DFT results

## the gas-phase dissociative ionization e⁻ + Si(NMe2)3(NEtMe) → Si(NMe2)3 + NEtMe⁺ (rearranged) + 2 e⁻
ωB97M-V//ωB97X-D3(BJ) results
remark: not checked against measurements
0 K thermochemical limit for the reaction: 9.51 eV

## isolated neutral Sr–Xe diatomic system, lowest electronic state found, relative to the separate atoms
scalar-relativistic LDA results
remark: not checked against measurements
two-body interaction energy at 0.35 Å separation: 8060.4 eV
two-body interaction energy at 0.4 Å separation: 5525.7 eV
two-body interaction energy at 0.45 Å separation: 3941.6 eV
two-body interaction energy at 0.5 Å separation: 2923.3 eV
two-body interaction energy at 0.6 Å separation: 1704.9 eV
two-body interaction energy at 0.7 Å separation: 1014.2 eV

## reduced-density amorphous InGaZnO4 (ρ = 5.53 g cm⁻³), O atom (of a hydroxyl; neighbours Zn at 1.87 Å (which has 4 O), Zn at 1.93 Å (4 O); H at 0.989 Å; 0.99 Å from the defect) at interstitial H (charge +1; as a hydroxyl; nearest metals Zn at 2.4 Å, Zn at 2.5 Å, Zn at 2.7 Å, In at 3.1 Å and Ga at 3.4 Å), 1 eV broadening, energy scale calibrated to ZnO's measured peak
r2SCAN with a full core hole results
remark: such values missed their lab check; a learned potential made the glass; includes a lasting rearrangement of the glass
rising-edge energy at 0.25 Mb in the O K-edge absorption spectrum: 533.01 eV
center of mass of the O K-edge XAS spectrum between 528 and 548 eV: 539.83 eV
O K-edge NEXAFS peak position (1st of 2): 535.7 eV
O K-edge absorption peak energy (2nd of 2 peaks): 539.1 eV

## SiO2-covered Si3N4 (model 2), Si atom (bonded to 4 N at 1.67 to 1.72 Å; 1.7 Å into the amorphous Si3N4 from the interface) in a stack
r2SCAN ΔSCF on HSE06 geometries results
remark: atoms' shifts narrowly missed their lab check; one small model of the interface; the frozen core made Si's shifts 12% too large in test molecules
Si 2p chemical shift from the average binding energy in the bulk-like region of the amorphous Si3N4: -0.14 eV

## wurtzite BeO (P63mc), F on O's site next to interstitial H, in its lowest form at each charge
DFT (r2SCAN) results
remark: not checked against measurements
minimum principal component of the elastic dipole tensor for q = 0 (positive = expansive): 7.0 eV
second-largest principal component of the elastic dipole tensor for charge state 0 (positive if the defect expands the lattice): 9.5 eV
P_1 in the 0 charge state (elastic dipole principal values ordered P_1 ≥ P_2 ≥ P_3, positive for dilatation of the crystal): 16.9 eV

## gas-phase reaction Bi(vinyl)Cl2 → BiCl2 + vinyl
a collision-limit estimate on r2SCAN-D4//PBE0-D3(BJ) results
remark: not checked against measurements
log10 of an upper bound on the high-pressure rate constant in s⁻¹ at 200 °C: -5.1
log10 of an upper bound on the high-pressure rate constant in s⁻¹ at 300 °C: -1.0
log10 of an upper bound on the high-pressure rate constant in s⁻¹ at 400 °C: 2.0

## F occupying the oxygen site in amorphous 2:3:1 In-Ga-Zn oxide, at an O site originally bonded to Ga at 1.83 Å, In at 2.01 Å, In at 2.33 Å
HISS results
remark: a learned potential made the glass; not checked against measurements; one site in one model; the ion has left its site, so it's more like an interstitial near a neutral vacancy
(+/−) charge transition level below the CBM: 0.28 eV

## EtI adsorbed on Ru(0001), with a full layer of H in fcc hollows, coverage 0.99 per nm², intact
rev-vdW-DF2 results
remark: not checked against measurements
adsorption energy, negative when adsorption is favourable: -0.40 eV

## amorphous mixed oxide of indium, gallium and zinc in the atomic proportions 2:1:3, Ga atom (neighbours O at 1.81, 1.84 and 1.86 Å; nearest metal Zn at 2.88 Å; 1.84 Å from the defect) with the most spin in its sphere at an O vacancy (charge +1; the missing O was bonded to 1 Ga and 3 Zn; nearest metals Ga at 1.8 Å, Zn at 1.9 Å, Zn at 2.4 Å, Zn at 2.4 Å and Zn at 3.3 Å)
DFT (r2SCAN) results
remark: a learned potential made the glass; it may ionize in a larger cell; this form is never the stable one in HSE06
atomic s spin population ρ_s in the PAW sphere: 0.047 electrons
p-orbital spin population in the atom's PAW sphere: 0.071 electrons
d component of the site-projected spin magnetisation (PAW sphere): 0.013 electrons

## the reaction Mo(C2H5)Cl3* + H* → MoCl3* + C2H6* on Mo(110)
r2SCAN+rVV10//rev-vdW-DF2 results
remark: this method puts whole depositions too far uphill; a bond is so stretched that an adsorbate may be little more than its pieces
Δ_rE for separately adsorbed species: 1.07 eV

## alpha-quartz SiO2 (P3221), N on O's site next to Sn on Si's site, charge -1, atom: Sn with 1 N at 1.90 Å and 3 O at 1.95 to 1.97 Å, part of the defect
PBEsol ΔSCF on r2SCAN geometries results
remark: such values missed their lab check, which had only other elements
Sn 3d core-level binding energy shift relative to substitutional Sn on the Si site in charge state 0: -2.05 eV

## gas-phase dissociative ionization e⁻ + Ge(vinyl)4 → Ge(vinyl)3 + C2H3⁺ + 2 e⁻
ωB97M-V//ωB97X-D3(BJ) results
remark: not checked against measurements
0 K thermochemical limit for the reaction: 12.12 eV

## Ni (Fm-3m), solute Au on the (111) surface, unreconstructed, with the B step (close-packed, with a triangular microfacet), on the vicinal (332) surface with terraces 11.3 Å wide, one Au per 7.3 Å of step, with Au in place of a step-edge Ni atom
DFT-PBEsol results
vertical distance above the unrelaxed step edge: 0.17 angstrom
Δx from the unrelaxed step edge (+x towards the lower terrace): 0.09 angstrom
minimum Au-Ni distance: 2.52 angstrom

## amorphous mixed oxide of indium, gallium and zinc in the atomic proportions 3:1:2, O atom (bonded to 2 In, 1 Ga and 1 Zn; 3.75 Å from the defect) at interstitial H (charge -1; as a hydroxyl; nearest metals Zn at 2.3 Å, Zn at 2.5 Å, In at 2.8 Å, In at 2.8 Å and Zn at 2.9 Å)
LAK on r2SCAN geometries results
remark: such values missed their lab check; a learned potential made the glass; it may ionize in a larger cell; metals trap two of the electrons, and in HSE06 such forms are almost never as stable as charge +1
¹⁷O quadrupolar coupling constant C_Q: 1.95 MHz

## LaF2⁺ formation from gas-phase LaF3 (e⁻ + LaF3 → LaF2⁺ + F + 2e⁻)
r2SCAN-D4//ωB97X-D3(BJ) results
remark: not checked against measurements
0 K thermochemical limit for the reaction: 12.26 eV

## aqueous-phase conversion of [TeO(OH)5]⁻ to [TeO(C2H4NO2)(OH)4]⁻ by C2H5NO2 with release of H2O, ligand, in any protonation state: glycinate
DLPNO-CCSD(T)/CBS//B3LYP-D4 plus ωB97M-V/SMD solvation with no outer waters results
remark: not checked against measurements, and ωB97M-V/SMD's mean absolute error on binding constants is 8.1 log units
base-10 logarithm of the equilibrium constant at 25 °C: -2.6

## gas-phase dissociative ionization e⁻ + Zn(allyl)Cl → Zn(allyl) + Cl⁺ + 2 e⁻
ωB97M-V//ωB97X-D3(BJ) results
remark: not checked against measurements
0 K thermochemical limit for the reaction: 17.56 eV

## wurtzite AlN with 50% Sc on the cation sublattice, (0001) film at +2% biaxial strain, one quasi-random Al24Sc24N48 cell, lowest unconstrained path found for polarization reversal in 48 formula units
DFT (r2SCAN) results
remark: not checked against measurements
switching barrier E_b: 17.7 meV per formula unit

## a free-standing (001) film of 6 cation layers cut from polar orthorhombic (Pca21) Hf0.5Zr0.5O2, polar axis c, Hf and Zr in alternate planes, with 1 × (NH2⁻ added on the positive face and H⁺ added on the negative face) per 26 Å² cell
r2SCAN+rVV10 results
remark: not checked against measurements
effective coordination number in cation layer 1, counted from the positively polarized surface: 5.4
effective coordination number in cation layer 2, counted from the positively polarized surface: 6.8
effective coordination number in cation layer 3, counted from the positively polarized surface: 6.8
effective coordination number in cation layer 4, counted from the positively polarized surface: 6.8
effective coordination number in cation layer 5, counted from the positively polarized surface: 6.7
effective coordination number in cation layer 6, counted from the positively polarized surface: 5.7

## bare α-Al2O3(0001) slab, ordered monolayer of the carboxylic acid C19H38O2 (R-COOH → RCOO* + H*, R = octadecyl, H* on a surface anion), 3.41 molecules per nm², 2 per cell
r2SCAN+rVV10 on rev-vdW-DF2 geometries results
remark: this kind of calculation missed its lab check; such changes were mostly too negative
work function shift ΔΦ on coating (vacuum-level step, excluding band bending): -0.73 eV

## GaN (P63mc), interstitial Na at the I1 stacking fault on (0001), charge +1
DFT (r2SCAN) results
remark: not checked against measurements
minimum segregation energy over sites in the planar fault, for the side of the polar fault on which the defect has the lower energy, negative if bound to the fault: 0.948 eV
dopant segregation energy at the most favorable site near the fault, taken from the side of the polar fault with the lower dopant energy, negative values meaning segregation is favored: 0.006 eV

## clean copper (111) surface, reaction iPrOH → OiPr* + H* (by O-H scission; iPrOH = isopropanol), 0.88 nm² cell
optB88-vdW//r2SCAN+rVV10 results
remark: not checked against measurements
reaction energy with the products still adsorbed, referenced to the separated reactants: -0.56 eV

## Hf-substituted wurtzite Al0.67Sc0.33N (cation-site fraction 12.5%) with compensating cation vacancies (cation-site fraction 4.17%), stress-free, one quasi-random Al24Sc16Hf6N48 cell, single domain
DFT-PBEsol results
remark: not checked against measurements; functionals disagree widely
piezoelectric modulus e33: 4.01 C/m²

## hydroxylated monoclinic HfO2(-111) surface (2.3 terminal OH/nm², 2.3 bridging OH/nm²), surface Hf atom (bonded to 6 O, and to O of the adsorbate; 1.6 Å below the adsorbate-free surface's top heavy atom; one of 3 alike) beside intact adsorbed W(CO)6, coverage 0.76 per nm²
r2SCAN ΔSCF on r2SCAN+rVV10 geometries results
remark: its lab check passed, but had no case like this; a bond of the surface opens; less sure for a transition metal in a compound
Hf 4f7/2 chemical shift referenced to the substrate's own Hf 4f7/2 line: 0.09 eV
Hf 4f7/2 initial-state shift vs. the substrate line: 0.07 eV
final-state (screening) contribution to the Hf 4f7/2 binding energy shift from the substrate line: 0.02 eV